Computed values

* ScPd2 (space group Pnma, orthorhombic): r2SCAN meta-GGA L* 74, a* value 1, CIELAB yellow-blue coordinate b* 3, chroma C* 3
* ScZrPd2 (space group P4/mmm, tetragonal): r2SCAN meta-GGA L* 77, a* value 8, CIELAB yellow-blue coordinate b* 28, chroma C* 29
* Ca2Rh2Sn (space group C2/c, monoclinic): r2SCAN meta-GGA L* 78, a* value -1, CIELAB yellow-blue coordinate b* 1, chroma C* 1
* orthorhombic TiNiSi (space group Pnma): r2SCAN meta-GGA L* 78, a* value -1, CIELAB yellow-blue coordinate b* 2, chroma C* 2
* TiNb6Au (space group Amm2, orthorhombic): r2SCAN meta-GGA L* 83, a* value 0.00, CIELAB yellow-blue coordinate b* 7, chroma C* 7
* SrPtAuAl5 (space group Imm2, orthorhombic): r2SCAN meta-GGA L* 79, a* value 0.00, CIELAB yellow-blue coordinate b* -5, chroma C* 5
* Sc2Zr3Rh2 (space group C2/m): r2SCAN meta-GGA L* 79, a* value -2, CIELAB yellow-blue coordinate b* 7, chroma C* 7
* Y4Sn2N (space group I4/mmm, tetragonal): r2SCAN meta-GGA L* 73, a* value -1, CIELAB yellow-blue coordinate b* 13, chroma C* 13
* LaPd3Se4 (space group Pm-3n, cubic): r2SCAN meta-GGA L* 70, a* value -1, CIELAB yellow-blue coordinate b* 5, chroma C* 5
* BaAgO2 (space group Cmcm, orthorhombic): r2SCAN meta-GGA L* 65, a* value 1, CIELAB yellow-blue coordinate b* 26, chroma C* 26
* CaPt2Sn (space group P6_3/mmc, hexagonal): r2SCAN meta-GGA L* 78, a* value -4, CIELAB yellow-blue coordinate b* 7, chroma C* 8
* ZrGeAs (space group P4/nmm, tetragonal): r2SCAN meta-GGA L* 75, a* value -4, CIELAB yellow-blue coordinate b* 1, chroma C* 4
* LaAg2Zn3 (space group Cmcm, orthorhombic): r2SCAN meta-GGA L* 84, a* value -3, CIELAB yellow-blue coordinate b* 7, chroma C* 8
* FeRhPd6 (space group P4/mmm, tetragonal): r2SCAN meta-GGA L* 87, a* value -1, CIELAB yellow-blue coordinate b* 2, chroma C* 2
* Ta5Ru4Rh (space group P4/mmm, tetragonal): r2SCAN meta-GGA L* 78, a* value -1, CIELAB yellow-blue coordinate b* -1, chroma C* 1
* Hf7Sb2As2 (space group Imm2, orthorhombic): r2SCAN meta-GGA L* 75, a* value 2, CIELAB yellow-blue coordinate b* 3, chroma C* 4
* Sc5Ru4Rh (space group P4/mmm, tetragonal): r2SCAN meta-GGA L* 69, a* value -6, CIELAB yellow-blue coordinate b* 1, chroma C* 6
* YPd6Cu6 (space group Immm, orthorhombic): r2SCAN meta-GGA L* 79, a* value 2, CIELAB yellow-blue coordinate b* 2, chroma C* 3
* Y2Ga2Te (space group R-3m): r2SCAN meta-GGA L* 75, a* value -5, CIELAB yellow-blue coordinate b* 4, chroma C* 6
* Sc2CuAu2ZnAl2 (space group P-4m2): r2SCAN meta-GGA L* 78, a* value 3, CIELAB yellow-blue coordinate b* 5, chroma C* 6
* La3Cu2In7 (space group Cmmm): r2SCAN meta-GGA L* 80, a* value -1, CIELAB yellow-blue coordinate b* 4, chroma C* 5
* Ca2Pt2Cd (space group Immm, orthorhombic): r2SCAN meta-GGA L* 73, a* value -3, CIELAB yellow-blue coordinate b* 3, chroma C* 4
* Sr2Pt2ZnAl (space group Ibam, orthorhombic): r2SCAN meta-GGA L* 83, a* value -4, CIELAB yellow-blue coordinate b* 14, chroma C* 15
* YSc3Cu4 (space group P4/mmm, tetragonal): r2SCAN meta-GGA L* 71, a* value 0.00, CIELAB yellow-blue coordinate b* 15, chroma C* 15
* Zr8C4O3 (space group C2/m): r2SCAN meta-GGA L* 80, a* value -2, CIELAB yellow-blue coordinate b* 17, chroma C* 17
* ytterbium dialuminide (space group Fd-3m, cubic): r2SCAN meta-GGA L* 80, a* value 0.00, CIELAB yellow-blue coordinate b* -6, chroma C* 6
* C40 NbSi2 (space group P6222): r2SCAN meta-GGA L* 77, a* value -3, CIELAB yellow-blue coordinate b* -1, chroma C* 3
* Zr3Rh2Ir (space group Cmmm, orthorhombic): r2SCAN meta-GGA L* 69, a* value 13, CIELAB yellow-blue coordinate b* 6, chroma C* 14
* CaCo3B2 (space group P6/mmm, hexagonal): r2SCAN meta-GGA L* 72, a* value 3, CIELAB yellow-blue coordinate b* 1, chroma C* 3
* YPtSi2 (space group Immm, orthorhombic): r2SCAN meta-GGA L* 73, a* value -2, CIELAB yellow-blue coordinate b* 0.00, chroma C* 2
* Hf2ZnIn (space group P4/mmm, tetragonal): r2SCAN meta-GGA L* 73, a* value 4, CIELAB yellow-blue coordinate b* -1, chroma C* 4
* ZrFeSi (space group P4/nmm, tetragonal): r2SCAN meta-GGA L* 76, a* value 2, CIELAB yellow-blue coordinate b* 9, chroma C* 9